Crystal  Symmetry  Case  Theory  Remark  Result
vanadium-doped TiO2 (anatase) with titanium vacancies (Ti sites per 16 f.u.: 4 substituted, 1 empty)  -  lowest arrangement found, stress-free, space group C2, the ideal anatase cell's axes a ≤ b  PBEsol on r2SCAN+rVV10 geometries  not checked against measurements  a-axis Born effective charge averaged over the Ti atoms 6.44 e; mean titanium dynamical effective charge along the b axis 6.44 e; average dynamical effective charge of titanium in the c direction 5.74 e; a-axis Born effective charge averaged over the V atoms 6.19 e; mean vanadium dynamical effective charge along the b axis 6.19 e; average dynamical effective charge of vanadium in the c direction 5.31 e
magnesium- and silicon-codoped wurtzite AlN, with 8.33% and 8.33% of cation sites occupied, respectively  -  (0001) film at -2% biaxial strain, one quasi-random Al40Mg4Si4N48 cell, uniform polarization reversal through the layered hexagonal structure  r2SCAN  not checked against measurements  ferroelectric switching barrier 583.1 meV per formula unit; reaction energy of polarization switching, E_final − E_initial, without dopant rearrangement 2.1 meV per formula unit; c-axis spontaneous polarization, half the polarization change on switching 144.5 μC/cm2
the third intermediate in the aqueous cleavage of the Ge-O bond of Ge(OH)-OGeOH (a cluster model of GeO) by HCl  -  3 further explicit waters, etchant at 1 mol/L, its parts already together, associative path; at this point: adduct  B3LYP-D4/C-PCM  -  length of the Ge–O bond to the leaving group 2.044 Å
amorphous SiO2 with 4.1 Si-CH3 per nm²  -  surface O atom (bonded to Si, and to Hf of the adsorbate; 1.0 Å below the adsorbate-free surface's top heavy atom) beside reacted Hf(OiPr)4 (split into C9H21HfO3 (on O) and C3H7O (on Si)), coverage 0.34 per nm²  r2SCAN on r2SCAN+rVV10 geometries  one small patch, and a learned potential made the glass; other products may be lower  initial-state Bader charge of O (no core hole) -1.49 e; Bader charge on core-ionised O, counting the hole's positive charge -0.83 e
amorphous In-Ga mixed oxide with a molar In-to-Ga ratio of 1:2  -  O atom (bonded to 3 In; 3.44 Å from the defect) at an O vacancy holding one H (charge -1; as H on metal; the missing O was bonded to 1 In and 2 Ga; nearest metals Ga at 1.5 Å, In at 1.6 Å, Ga at 2.3 Å, Ga at 3.3 Å and In at 3.4 Å)  HSE06 on r2SCAN geometries  such values missed their lab check; a learned potential made the glass; metals trap two of the electrons, and in HSE06 such forms are almost never as stable as charge +1  nuclear quadrupole coupling constant C_Q of ¹⁷O 5.03 MHz
amorphous In-Zn mixed oxide with a molar In-to-Zn ratio of 5:1  -  In atom (bonded to 6 O at 2.12 to 2.27 Å), defect-free, quenched sample 3  LAK on r2SCAN geometries  such values missed their lab check, which had only other elements; a learned potential made the glass  ¹¹⁵In quadrupolar coupling constant C_Q 197 MHz
2H-WS2 (P63/mmc) with Si on 2.08% of the S sites (7.7×10²⁰ cm⁻³)  -  bulk layered crystal, periodic array of neutral dopants, at the undoped r2SCAN+rVV10 lattice  r2SCAN+rVV10  not checked against measurements  average linear lattice strain if the cell were allowed to relax -0.161 %; strain along the c axis if the cell were allowed to relax -1.027 %; eigenstrain perpendicular to the c axis 0.272 %; lattice strain Δa/a0 normalised by the number of dopant atoms per unit volume -2.10 Å^3; computed lattice-strain contribution to the doping-induced band gap change -0.057 eV
indium at the Σ19 (116)[1-10] symmetric tilt boundary of body-centered cubic Mo  -  one solute atom per 0.61 nm²  r2SCAN  only its sign was checked against measurements  free-surface minus interface segregation energy per solute atom (Rice-Wang, negative = embrittling), with the solute at its as-cleaved surface site -0.95 eV; areal change in separation energy caused by the solute, with no solute rearrangement to other sites on the fracture surface -0.25 J m-2
alpha-gallium nitride  -  Ga-site Ca next to Ga-site Mn, charge 0, spin 3/2, about Cs symmetry, nucleus: Ga with 4 N at 1.93 to 1.95 Å, 3.23 Å from the atom with the most spin, mean of 2 alike  DD-PBE0 on HSE06 geometries  the isotropic part lacks core polarization  isotropic hf interaction constant a of ⁶⁹Ga 20.9 MHz; ⁶⁹Ga anisotropic hyperfine parameter b (A∥ = a + 2b) 1.78 MHz
a-Al2O3/a-In3GaZn2O8 stack  -  Al atom (bonded to 5 O at 1.73 to 2.01 Å; 3.6 Å from the defect's centre; 2.1 Å into the amorphous Al2O3 from the interface) at an O vacancy with added S (charge +6; 1.1 Å into the amorphous In3GaZn2O8 from the interface) in a stack  r2SCAN ΔSCF on HSE06 geometries  atoms' shifts narrowly missed their lab check; one small model of the interface; includes a wider rearrangement of the stack; an unsure alignment; atoms move off their sites; the passivant doesn't stay bonded at the defect; the frozen core made Al's shifts 12% off in test molecules  ΔEB(Al 2p) referenced to the average line position inside the a-Al2O3 layer without the defect 2.25 eV
amorphous In-Zn mixed oxide with a molar In-to-Zn ratio of 2:1  -  O atom (bonded to 3 In and 1 Zn; 2.58 Å from the defect) at an O vacancy holding one H (charge -1; as H on metal; the missing O was bonded to 3 In; nearest metals In at 1.9 Å, In at 2.0 Å, In at 2.7 Å, Zn at 3.0 Å and Zn at 3.1 Å)  LAK on r2SCAN geometries  such values missed their lab check; a learned potential made the glass; it may ionize in a larger cell; metals trap two of the electrons, and in HSE06 such forms are almost never as stable as charge +1  nuclear quadrupole coupling constant C_Q of ¹⁷O 2.28 MHz
cubic MgO (magnesium oxide)  Fm-3m  Mg-site Ga next to O-site N, charge 0, C4v symmetry, local vibrational mode: the only one, mainly a stretch of Ga-N  r2SCAN  its lab check passed, but had no case like this; may lie within the host's longitudinal optical band  ω_harm 719 cm-1
an extra W atom in amorphous W50Si20N30  -  relaxed from the largest voids, mean over sites  RPBE on r2SCAN geometries  the same calculation in r2SCAN missed its lab check; a learned potential made the glass; other atoms move most in some hops; single hops understate the barrier to diffusion  Em of the easiest single hop 1.63 eV
Mo solute at the Σ9 (221)[1-10] STGB in fcc Ir  -  substituting for Ir, 1.13 solute atoms per nm²  r2SCAN  -  minimum Mo-Ir distance 2.64 Å; Bader partial charge on the Mo solute 1.25 e; dilation normal to the GB plane relative to the clean GB 0.00 Å
β-Ga2O3(010) (clean surface)  -  etch step CF3I(g) → CF3 (on 1 O) + I (on 2 Ga), with the surface's Ga-O formed, and Ga-O and Ga-O parted (CF3I breaking its C-I bond), 1.37 nm² cell  RPBE//r2SCAN+rVV10  not checked against measurements; the surface is metastable, as it has a lower form  ΔE_ads prior to reaction (< 0 when bound) -0.15 eV; E_rxn (product minus isolated reactants) -2.46 eV
cubic Rh (rhodium)  Fm-3m  step along [010] on the (100) surface, unreconstructed, one layer high  LDA on rescaled PBEsol geometries  not checked against measurements; not resolved from the numerical error  step interaction parameter A (E_int/L = A/w² for step length L and terrace width w) 103 meV Å